Calculated properties

K6O2Se (P-31m)
functional: r2SCAN
E_form: -1.16 eV atom⁻¹

HfB(001) surface (Cmcm), thickness t = 11.2 Å
functional: r2SCAN
theoretical band-gap energy: 0.00 eV
experiment: bulk HfB (cubic, Fm-3m): band gap 0 eV (a metal, no gap)

Sr3Au2 (R-3)
functional: optB88-vdW
electronic DOS in a window of about ±0.4 eV centered on the Fermi energy: 0.675 states/eV per atom

NiCu7 (P2/m), v_Cu^× (site 2 of 5), 32 atoms per supercell
functional: r2SCAN
electronic DOS in a window of about ±0.4 eV centered on the Fermi energy: 0.437 states/eV per atom

Ti4WC4N (R-3m), neutral W vacancy, 40-atom cell
functional: r2SCAN
electronic DOS in a window of about ±0.4 eV centered on the Fermi energy: 0.253 states/eV per atom

CuTa2Sb3 (P-4m2)
functional: PBEsol
electronic DOS in a window of about ±0.4 eV centered on the Fermi energy: 0.520 states/eV per atom

SrPdP(11-20) surface (P-6m2), thickness t = 8.2 Å
functional: BLYP
remark: doubtful: it includes the strain energy of another functional's geometry
surface energy γ: 0.81 J m-2

LaRhNiAl2(100) surface (P4/nmm), thickness t = 6.4 Å
functional: HSEsol
remark: doubtful: it includes the strain energy of another functional's geometry
surface energy γ: 1.60 J m-2

VCu2 (I4/mmm)
functional: PBEsol
elastic constant C13: 146.6 GPa
elastic constant C33: 257.9 GPa
elastic constant C44: 115.7 GPa
isotropic Poisson ratio (VRH): 0.346
longitudinal sound velocity vl (polycrystalline): 5.631 km s⁻¹
transverse elastic wave velocity in the polycrystal: 2.730 km s⁻¹

CaTl2Br4 (C2/m)
functional: r2SCAN
direction-averaged hole mass mh (harmonic mean): 1.166 m0

MgScSe2 (R3m)
functional: r2SCAN
electronic DOS in a window of about ±0.4 eV centered on the Fermi energy: 0.511 states/eV per atom

La2Pt4Ga3Si (C222), v_Pt^× (site 3 of 3), relative to the pure elements, supercell of 30 atoms
functional: r2SCAN+SOC
remark: doubtful: it includes the strain energy of another functional's geometry
E_f: 2.89 eV

Ca2MnBr6 (C2/m), two-dimensional (2D) nanosheet, 2-layer slab
functional: HSE06
effective mass of electrons: 0.94 m0

SnC(11-20) surface (R-3m), thickness t = 7.1 Å
functional: r2SCAN+rVV10
work function φ: 4.10 eV

ordered GeS0.25Se0.75, two-dimensional (2D) nanosheet
functional: HSEsol
theoretical maximum gap around the Fermi energy: 1.340 eV
theoretical ε(lowest unoccupied) − ε(highest occupied): 1.340 eV

ScRh2NiB (P4/mmm), Mn_Rh, sublattice concentration 1/12
functional: PBEsol
substitution energy: 1.55 eV

SrAuZn2Sn(100) surface (I4mm), thickness t = 8.9 Å
functional: HSE06
theoretical band-gap energy: 0.00 eV

MnFeCoNi (I-4m2), (100) surface, 5.2 Å film
functional: HSE06
total magnetic moment per atom: 2.53 μB per atom

Pd5SnTe2, neutral Pd vacancy (10-fold site) in a sheet, 32-atom cell
functional: HSE06
electronic DOS in a window of about ±0.4 eV centered on the Fermi energy: 0.352 states/eV per atom

beta-TiCu4
functional: vdW-DF-cx
electronic DOS in a window of about ±0.4 eV centered on the Fermi energy: 0.416 states/eV per atom

AuPS2 (Pm)
functional: rev-vdW-DF2
direction-averaged hole mass mh (harmonic mean): 0.844 m0
G_VRH: 15.23 GPa
E_Hill: 38.97 GPa
isotropic Poisson ratio (VRH): 0.279

Bi2Si3O9 (P63/m), Ru_Bi, sublattice concentration 1/4
functional: vdW-DF-cx
remark: doubtful: it includes the strain energy of another functional's geometry
substitution energy: 3.36 eV

Hg3ZnSe2Te2 (Pm), I_Te (next to 4 Hg), sublattice concentration 1/8
functional: vdW-DF2
theoretical ε(lowest unoccupied) − ε(highest occupied): 0.000 eV

Rb2MgCl2Br2 (I4/mmm)
functional: PET-MAD-S 1.6 (machine-learned potential)
elastic constant C44: 6.89 GPa
isotropic Poisson ratio (VRH): 0.274
longitudinal sound velocity vl (polycrystalline): 3.337 km s⁻¹
transverse elastic wave velocity in the polycrystal: 1.862 km s⁻¹
Debye temperature from elastic wave velocities: 196.8 K